First-principles data

Q: What does r²SCAN+rVV10 give for Sr5PdP (#11)?
A: The bulk interlayer spacing is 7.17 Å and the shortest distance between atoms in adjacent layers is 4.11 Å.

Task: estimate the r²SCAN+rVV10 result for LiH2PO2 (#12).
Answer: bulk interlayer spacing 5.91 Å and shortest distance between atoms in adjacent layers 2.44 Å

Task: estimate the r²SCAN+rVV10 result for BaFeP (P4/nmm).
Answer: bulk interlayer spacing 10.05 Å and shortest distance between atoms in adjacent layers 5.04 Å

Q: What does r²SCAN+rVV10 give for CaCeBr6 (#12)?
A: The bulk interlayer spacing is 5.81 Å and the shortest distance between atoms in adjacent layers is 3.89 Å.

Q: What does r²SCAN+rVV10 give for B2S3 (P21/c)?
A: The bulk interlayer spacing is 3.45 Å and the shortest distance between atoms in adjacent layers is 3.58 Å.

Task: estimate the r²SCAN+rVV10 result for C10H8Cl2MnN2 (#50).
Answer: bulk interlayer spacing 5.95 Å and shortest distance between atoms in adjacent layers 2.56 Å

Q: What does r²SCAN+rVV10 give for Ba4IrPd (#15)?
A: The bulk interlayer spacing is 8.81 Å and the shortest distance between atoms in adjacent layers is 4.38 Å.